DFT results

Formula  Space group  Case  Method  Remark  Result  measured
monoclinic ZrNbO₄F (100) surface  No. 9  -  r²SCAN  may be polar  surface energy 1.1 J/m2  -
Fe2WO6  P42/mnm  -  HSE  -  net magnetic moment 0.0 μB/atom  -
trigonal SrSiTeO₆  No. 149  neutral V_O  r²SCAN+rVV10  -  change of the net moment by a vacancy 0.00 μB  -
Zr3Sn  Pm-3m  -  r²SCAN  -  mean surface energy of the equilibrium shape 1.497 J/m²; flatness of the equilibrium shape 1; elongation of the equilibrium shape 1; sphericity of the equilibrium shape 0.93; formation energy of a 5 nm particle -0.123 eV per atom  -
monoclinic titanium nitride Ti₆N₅ (131) surface  No. 12  -  the study of adsorption in HSE06+D4 (starting from r²SCAN's structures)  -  adsorption energy of H by HSE06+D4 -0.79 eV; adsorption energy of Cl by HSE06+D4 -2.41 eV; adsorption energy of H less that of Cl by HSE06+D4 1.62 eV  -
Mg2In  P-62m  -  r²SCAN  -  formation energy -0.1 eV/atom  -
hexagonal hafnium zinc boride Hf₂ZnB₂  No. 187  -  r²SCAN  -  shear modulus 56 GPa; Young's modulus 150 GPa  -
triclinic Be₈PbSn₇As₁₂P₄  No. 1  -  r²SCANh  -  calculated band gap 1.0 eV  -
BeCdSn2P4  I-4  -  HSE  -  calculated least direct gap 1.62 eV; calculated band gap with spin-orbit coupling 1.58 eV  -
La4Bi3Se  P2/c  -  r²SCAN+rVV10  100% if the elements aren't told apart  share of the equilibrium shape on its main form of face 66 %  -
marcasite-type ruthenium ditelluride  No. 58  no spin  r²SCAN+rVV10  -  calculated band gap 0.5 eV  RuTe2 (phase not stated): band gap = 0.25 eV
tetragonal Tb-Mg compound Tb₂Mg (103) surface  No. 139  slab: large  RPBE  -  adsorption energy of S by RPBE -3.33 eV  -
monoclinic mercury cadmium telluride Hg₂CdTe₃ (010) surface  No. 9  -  r²SCAN+rVV10  perhaps lowered by a distortion  surface energy 0.3 J/m2  -
I-phase copper(I) tetrathiomolybdate  -  scheme: MBD-FI, parts: layers  HSE06+MBD-FI (on r²SCAN+D4's structures)  -  exfoliation energy in HSE06+MBD-FI 19.3 meV/Å²  -
orthorhombic nickel monogermanide (011) surface  No. 62  no spin  r²SCAN  -  work function 4.7 eV  -
cubic silver tantalum sulfide Ag₃TaS₄  No. 215  -  an optimally tuned hybrid with spin-orbit coupling  -  calculated band gap 3.3 eV  -